crystal & space group & case & theory & remark & result \\
\hline
H⁺ release from aqueous [Fe(H3SiO4)(H2O)5]⁺ to form dissolved [Fe(H3SiO4)(OH)(H2O)4] & - & ligand, in any protonation state: silicate & r2SCAN-D4/SMD//B3LYP-D4 with no outer waters and a literature proton hydration energy & the same calculation in ωB97M-V/SMD missed its lab check; the method's mean absolute error on like measurements is 4.0 log units & acid dissociation exponent at 25 °C 11.0 \\
a bilayer of ZrSSe (S-Zr-Se from the bottom) on SnS2 in AbC CaB stacking & - & sites lettered from the bottom, anions in capitals, strained to a common lattice & optB86b-vdW & not checked against measurements & potential step (top vacuum minus bottom vacuum) -134.8 mV \\
Cl:Si(111) surface & - & reaction GeH2(g) + Cl* → GeH2Cl* (insertion in a surface bond) at a surface Si atom, 1.15 nm² cell & RPBE//r2SCAN+rVV10 & not checked against measurements; the saddle covers only part of the step; the saddle may be that of another motion & activation energy from the adsorbed state 0.65 eV; transition-state energy relative to the separated reactants 0.71 eV; E_a (reverse) 1.79 eV; largest energy rise from any state to any later state along the reaction coordinate 0.72 eV \\
zinc-blende gallium arsenide & - & Ru in an interstitial position, net spin 1 μB at charge +1 and 2 μB at charge 0 & HSE06 hybrid DFT & - & (1+/0) level relative to the valence band maximum 0.59 eV; (1+/0) level's depth below the conduction band minimum 0.76 eV \\
β-silicon nitride & - & Mg-on-Si substitution adjacent to antisite Si on the N sublattice, charge -2, spin 1/2, on the N site with 3 Si at a mean 1.74 Å, about Cs symmetry, nucleus: N with 2 Si at 1.64 to 1.65 Å and 1 Mg at 1.89 Å, 3.68 Å from the atom with the most spin & HSE06 hybrid DFT & - & isotropic hyperfine parameter A_iso of ¹⁴N 4.74 MHz; ¹⁴N dipolar HFCC A_dip (A∥ = A_iso + 2A_dip) 0.70 MHz; ¹⁴N nuclear quadrupole coupling constant 1.68 MHz; η_EFG 0.02; Voronoi spin population of the atom 0.016 electrons; s-projected spin magnetization within the atom's PAW sphere 0.002 electrons \\
the reaction NiCp(NO)* → Ni(NO)* + (Cp)* on Si-terminated NiSi2(111) precovered with 5.2 I per nm² & - & 1.15 nm² cell & r2SCAN+rVV10//rev-vdW-DF2 & the same calculation in rev-vdW-DF2 missed its lab check on clean surfaces' barriers; it binds differently on the clean surface & coverage-induced shift of the transition-state energy from its clean-surface value, both relative to the gas phase 1.29 eV \\
alpha-germanium & - & N–vacancy pair, at the measured lattice, charge -2, spin 1/2, about Cs symmetry, nucleus: Ge with 4 Ge at 2.45 to 2.47 Å, 4.28 Å from the atom with the most spin, mean of 2 alike & HSE06 hybrid DFT & probably depends on the cell's size; sensitive to the k-mesh & Voronoi spin population of the atom 0.021 electrons; s-projected spin magnetization within the atom's PAW sphere 0.002 electrons; p-projected spin magnetization within the atom's PAW sphere 0.011 electrons \\
cuprite (cuprous oxide) & - & Na-on-Cu substitution adjacent to a Zn-on-Cu substitution, charge +1, atom: Na with 2 O at 2.11 to 2.12 Å, part of the defect & PBEsol ΔSCF on r2SCAN geometries & such values missed their lab check, which had only other elements & Na 1s XPS chemical shift vs. Na on the Cu site (q = 0) 0.55 eV \\
2H-molybdenum disulfide & P6_3/mmc & Se-on-S substitution adjacent to a S monovacancy, 2H polytype, at the measured lattice, charge 0, atom: Se with 3 Mo at 2.51 to 2.55 Å and 3 S at 3.10 to 3.21 Å, part of the defect & r2SCAN meta-GGA & - & ground-state q_Bader(Se) -0.43 e \\
N adatom on a bare InAs(110) slab & - & coverage 0.64 per nm² & rev-vdW-DF2//r2SCAN+rVV10 & the same calculation in r2SCAN+rVV10 missed its lab check; a bond of the surface opens & adsorption energy, defined as E(adsorbate/surface) − E(surface) − E(free adsorbate) -3.16 eV; binding energy relative to ½ N2 (negative = more stable than ½ N2) 2.00 eV \\
Si-rich hydrogenated amorphous silicon nitride (a-SiN:H, 13 at.% H, Si52N56H16 supercell) & - & reaction Si-H + HBr → Si-Br + H2 of one molecule with one Si-H bond, at one 1.5 Å bond picked for a low transition state and for a low product, with the attacked Si bonded to 1 H, 2 N and 1 Si, and the leaving H to 1 Si & transition-state theory on r2SCAN+rVV10 & not checked against measurements; the glass is a bond-switching model; may be several orders of magnitude too high; no tunnelling or back reaction & decadic logarithm of the rate coefficient in s⁻¹ for a molecule in the site neighbouring the bond at 25 °C 8.3; log₁₀ k_eff (effective rate per bond in s⁻¹, equilibrium with 1 bar gas, 25 °C) 5.9 \\
ZnF2 surface with (110) orientation & - & reaction Zn* + 2 F* + CH3COOH(g) → Zn vacancy + ZnF(CH3COO)(g) + HF(g) at a top Zn atom (originally bonded to 5 F), 1.65 nm² cell & ωB97M-V//r2SCAN+rVV10 & r2SCAN+rVV10 missed its lab check on which materials etch & net reaction energy per atom removed 3.63 eV \\
Si0.5Ge0.5(100)-2×1 with one F saturating the dangling bond of each dimer atom & - & etch step (*Ge)(*Si)(*SiF)GeF + HF(g) → (*Si)(*SiF)GeF2 + *GeH (HF breaking the Ge-Ge back bond), at the Ge that starts bonded to F at 1.75, Si at 2.40, Si at 2.47 and Ge at 2.43 Å, whose 2.43 Å bond breaks, 1.22 nm² cell & HSE06-D3(BJ)//r2SCAN+rVV10 with a ωB97M-V cluster correction & not checked against measurements; one random arrangement of the alloy & reactant adsorption energy (negative if bound) -0.49 eV; energy of reaction (infinitely separated reactants to product) 0.31 eV \\
4H-silicon carbide & - & B-on-Si substitution adjacent to a Mg-on-Si substitution, 4H polytype, charge -2, spin 1/2, on the quasi-cubic site of Si and the quasi-cubic site of Si, about C1 symmetry, nucleus: Si with 4 C at 1.87 to 1.90 Å, 4.36 Å from the atom with the most spin & HSE06 hybrid DFT & the isotropic part lacks core polarization & isotropic ²⁹Si hyperfine parameter A_iso -12.0 MHz; A_dip(²⁹Si) (A∥ = A_iso + 2A_dip) -2.56 MHz \\
amorphous Ga-Zn oxide (Ga:Zn = 2:1) & - & Ga atom (bonded to 4 O; 3.86 Å from the defect) at interstitial H (charge -1; as a hydroxyl; nearest metals Zn at 2.3 Å, Ga at 2.4 Å, Zn at 2.9 Å, Ga at 2.9 Å and Ga at 3.1 Å) & r2SCAN meta-GGA & not checked against measurements; a learned potential made the glass; metals trap two of the electrons; includes a lasting rearrangement of the glass; without the cell's charged background, about 0.2 eV higher per unit of positive charge; with the core hole its sign may differ & initial-state gallium 1s core-electron binding energy minus its mean value in the film without defects 0.11 eV; Ga 1s binding energy shift in the initial-state approximation, relative to the same atom without the defect -0.51 eV \\
polar o-phase (Pca21) Hf0.5Zr0.5O2 (111) layer between two grounded Pt (111) contacts & - & 6 cation planes thick, ordered alloy, fcc Pt strained to fit the film, abrupt single-domain model, polarization counted from cubic fluorite, with W in place of all the outermost cations and 1 O added for each outermost cation at its top interface, polarized away from the top interface & RPBE on r2SCAN+rVV10 geometries & not checked against measurements; an electrode reconstructed; sensitive to spin; the film became distorted at an interface & internal electric field along the film normal (positive along the polarization) 0.7 MV/cm \\
polar orthorhombic (Pca21) ZrO2 with Sc on 6.25% of the cation sites and H on 3.12% of the anion sites & - & stress-free, one quasi-random Zr30Sc2O62H2 cell, uniform polarization reversal through the tetragonal structure & r2SCAN+rVV10 & this method missed its lab check; real films switch at far lower fields & intrinsic switching field from the maximum slope of the energy path, forward 10.5 MV/cm; intrinsic coercive field from the maximum slope of the switching path, backward 9.6 MV/cm \\
fivefold-coordinated site on the α-AlF3 (01-12) surface & - & ligand transfer F* + BCl3 → Cl* + BFCl2, which hands Cl to a top Al atom (originally bonded to 5 F; already with 1 Cl in place of as many F), 1.92 nm² cell & RPBE//r2SCAN+rVV10 & not checked against measurements & energy of the most strongly bound state found relative to the separated reactants -0.11 eV \\
homogeneous gas reaction in which TaH(CH3)2Cl2 and AlH3 swap ligands to yield TaH2(CH3)Cl2 and AlH2(CH3) & - & - & CCSD(T)//ωB97X-D3(BJ) & not checked against measurements; its basis overbinds saddles with such heavy atoms, so the barrier is probably too low & H(TS) − ΣH(isolated starting reactants) at 298 K for step 2 of 2 on the singlet path -43.4 kJ/mol \\
SiHCl2 adsorbed on Si-terminated MnP-type RhSi(011) (axes b < a < c) precovered with 4.4 CH2CHCH2 per nm² & - & 1.58 nm² cell & RPBE//rev-vdW-DF2 & the same calculation in rev-vdW-DF2 missed its lab check on clean surfaces; the layer rearranges into a higher form than its reference, and a lower one may exist & formation energy referenced to gas-phase HCl, SiH4 and H2 -0.32 eV \\
the reaction H2* → 2 H* on Ru(0001) precovered with 0.6 cymene per nm² & - & 1.59 nm² cell, cymene: p-cymene & r2SCAN+rVV10//rev-vdW-DF2 & the same calculation in rev-vdW-DF2 missed its lab check on clean surfaces' barriers; any barrier to entering the layer is left out; the top lies below the separated reactants or products & energy of the activated complex relative to the reactant in the gas phase -0.65 eV \\
O adatom on Rh(211) precovered with 2.8 CH2CHCH2 per nm² & - & 1.07 nm² cell & optB88-vdW//rev-vdW-DF2 & the same calculation in rev-vdW-DF2 missed its lab check on clean surfaces; the layer rearranges into a higher form than its reference, and a lower one may exist & ΔE_f [H2O(g)/H2(g) reference] 0.33 eV; change in adsorption energy relative to the clean surface (positive = weaker binding) 0.30 eV \\
monoclinic gallium oxide & - & Ge-on-Ga substitution adjacent to a Mg-on-Ga substitution, in its lowest form at each charge & HSEsol & the supercell may bias an open shell's anisotropy; not checked against measurements & lowest principal elastic dipole moment at charge +1 and E_F = E_v (positive sign: defect expands the lattice) -1.4 eV; elastic dipole P_mid (intermediate eigenvalue, positive for outward expansion of the crystal), charge +1, E_F = VBM 4.7 eV; largest principal value of the elastic dipole tensor in charge state +1 with the Fermi level at the VBM (positive for lattice expansion) 7.0 eV \\
low-density amorphous InGaZnO4 (4.75 g/cm³) & - & O atom (bonded to 1 In, 1 Ga and 1 Zn; 3.23 Å from the defect) at an O vacancy holding one H (charge +1; as H on metal; the missing O was bonded to 2 In and 1 Ga; nearest metals Ga at 1.7 Å, In at 2.2 Å, In at 2.3 Å, Ga at 3.0 Å and Zn at 3.1 Å) & r2SCAN meta-GGA & not checked against measurements; a learned potential made the glass; without the cell's charged background, about 0.2 eV higher per unit of positive charge; with the core hole its sign may differ & initial-state oxygen 1s core-electron binding energy minus its mean value in the film without defects 0.08 eV; O 1s binding energy shift in the initial-state approximation, relative to the same atom without the defect -0.13 eV \\